Simulation summary

| Compound | Case | Theory | Remark | Result |
|---|---|---|---|---|
| diamond cubic Si | N_i–Ge_Si, q = 0, point group Cs | HSE06 at r2SCAN's lattice | further local modes may be missing | mean distance from N to 3 Si neighbours (for the defect's N, 64-site cell, one k-point) 1.748 Å |
| water molecule taken up intact or as two OH groups by amorphous InGaZnO4 formed by cooling at 270 kelvin per picosecond | - | HISS | a learned potential made the glass; not checked against measurements, and a related check on crystals missed | standard deviation over sites beside voids of the energy as two hydroxyls less that as the whole molecule 0.51 eV |
| α-cristobalite SiO2(101) with 4.9 single silanols per nm² | C atom (in C10H10ClHf; bonded to H, 2 C and Hf; one of 10 alike) of the adsorbed product of the step O-H* + HfCp2Cl2 → O-Hf(C5H5)2Cl* + HCl, coverage 0.61 per nm² | HSE06 ΔSCF on r2SCAN+rVV10 geometries | its lab check passed, but had no case like this; the product may have lower forms | core-level C 1s binding energy (from the vacuum level of the adsorbate-free surface, calibrated to one measured line) 290.65 eV |
| As on the Si site at the (114)[1-10] symmetric tilt grain boundary in C11b WSi2 | energetically preferred site, 0.82 nm² of boundary area per solute atom | DFT-r2SCAN | - | shortest As-W distance from the solute 2.50 Å; shortest As-Si distance from the solute 2.73 Å; Bader charge of the As solute -0.55 e; Voronoi volume of the As solute 15.1 Å³ |
| rearranged surface-fluorinated m-ZrO2(-111) slab bearing F, with HF adsorbed at an areal density of 1.5 nm⁻² | removal of one surface atom as H2O(g), 1.33 nm² surface cell | HSE06//r2SCAN+rVV10 | not checked against measurements; an upper bound | removal energy (at the easiest site found, with any ligands taken from the surface) 1.70 eV |
| molybdenum at the coincidence-site-lattice interface between ruthenium (0001) and titanium (0001) | solute coverage 1 atom per 1.01 nm², 16:13 coincidence cell, 13.9° rotation, Ti strained 2.2% and 2.2% | RPBE | not checked against measurements; an idealized interface, with no sites tried inside the Ti | segregation energy from a substitutional site in bulk Ru (negative if bound) (most stable site) -0.10 eV |
| bare W(110) | reaction HfCp(NMe2)3 → C11H22HfN3* + H* (by C-H scission; HfCp(NMe2)3 = (cyclopentadienyl)tris(dimethylamido)hafnium) at a full inhibitor layer of C6H6 (bound by C6H6 → C6H5* + ½ H2; 2.7 per nm²), 1.48 nm² cell, gas at 10 Pa | transition-state theory on r2SCAN+rVV10 | not checked against measurements; a product has no bond to the surface, and might desorb; assumes that the H is carried off; with estimated vibrations | log10 of the net rate per site in s⁻¹, ignoring competing reactions (150 °C) -13.9; log10 of the net rate per site in s⁻¹, ignoring competing reactions (250 °C) -12.6; log10 of the net rate per site in s⁻¹, ignoring competing reactions (350 °C) -11.7 |
| gas-phase reaction InCl3(thf) → InCl3 + THF | thf: tetrahydrofuran | ωB97M-V//PBE0-D3(BJ) | this method missed its lab check | bond dissociation enthalpy at 298 K 112.5 kJ/mol; Gibbs energy of reaction at 298 K and 1 bar 67 kJ/mol; Gibbs energy of reaction at 500 K and 1 bar 34 kJ/mol; Gibbs energy of reaction at 700 K and 1 bar 1 kJ/mol |
| clean Mo(110) surface | F atom (bonded to C; F-C 1.34 Å; one of 3 alike) of intact adsorbed hexafluoroacetylacetone (enol), coverage = 0.89/nm2 | PBEsol ΔSCF on r2SCAN+rVV10 geometries | not checked against measurements | core-level F 1s binding-energy shift (relative to F bonded to C in gaseous Hhfac, 1.35 Å from its heavy neighbour, after adding the adsorbate-free surface's work function) -2.03 eV |
| bare Ru(0001) | trihydrido(trimethylamine)aluminium adsorbed on a full inhibitor layer of aniline (bound by aniline → C6H6N* + ½ H2; 1.9 per nm²), less one molecule per cell,, 1.57 nm² cell, gas at 10 Pa | transition-state theory on rev-vdW-DF2//r2SCAN+rVV10 | not checked against measurements; with estimated vibrations | log10 of the equilibrium fractional coverage by the intact molecule, ignoring reactions (250 °C) 0.0 |
| reaction CHC* → CH* + C* on Co/Si-terminated CoSi(100) precovered with 12.8 Si per nm² | surface cell area 1.17 nm² | harmonic transition-state theory on optB88-vdW//rev-vdW-DF2 | the same calculation in rev-vdW-DF2 missed its lab check on clean surfaces' barriers; the barrier may be too high, as the path starts above the reactants' lowest state | log10 of the forward rate constant in s⁻¹ (200 °C) 0.1; log10 of the forward rate constant in s⁻¹ (300 °C) 2.5; log10 of the forward rate constant in s⁻¹ (400 °C) 4.1 |
| monoclinic HfO2 | point defect C_i, q = +3, S = 1/2, approximately C1 symmetry | DFT-HSE06 | this charge is never the stable one | net spin on all the C atoms 0.60 electrons; net spin on all the Hf atoms 0.04 electrons; net spin on all the O atoms 0.36 electrons |
| 4H-SiC(0001) surface with each topmost Si atom capped by one OH | etch step (*C)3Si(OH) + HF(g) + HF(g) → (*C)2SiF(OH) + *CH + HF(g) (HF breaking the Si-C back bond, with a second HF as the proton's relay), 0.98 nm² surface cell | HSE06-D3(BJ)//r2SCAN+rVV10 | not checked against measurements; on the hexagonally stacked one of this polytype's two terraces | co-adsorption energy of both molecules before reaction (negative if bound) -0.96 eV; reaction energy (from the separated reactants to the separated products) 1.64 eV; reaction energy (from the separated reactants to the separated products, at the best site found) 1.54 eV; reaction energy (from the separated reactants to the adsorbed products, before desorption) 1.25 eV; desorption energy of the gaseous product 0.39 eV |
| asymmetric 52.2° grain boundary (3 -4 0)/(2 -11 10) (Σ75) in fcc Cu | - | LAK + Landauer transport | the same calculation in r2SCAN missed its lab check; may depend on the cell's size; a form of nearly equal energy has another resistance | specific resistance 0.202 fΩ m²; mean electron reflection probability 19.1 %; Landauer conductance per area 0.9441 ×10¹⁵ S/m² |
| the reaction C2H5* → C2H4* + H* on Al-terminated Al3Ti(110) | - | rev-vdW-DF2 | this method missed its lab check | activation barrier from the adsorbed reactant 1.28 eV |
| non-crystalline Al2O3 with 7.2 surface OH groups per square nanometer | Mo(CO)6 adsorbed on a full inhibitor layer of 1,2,4-triazole (bound by triazole + OH* → C2H2N3* + H2O; 2.7 per nm²), supercell area 1.11 nm², p_gas = 10 Pa | transition-state theory on ωB97M-V//r2SCAN+rVV10 | not checked against measurements; one patch of a glass that a learned potential made; the slab has a lower form; with estimated vibrations | log10 of the equilibrium fractional coverage by the intact molecule, ignoring reactions (250 °C) -4.9 |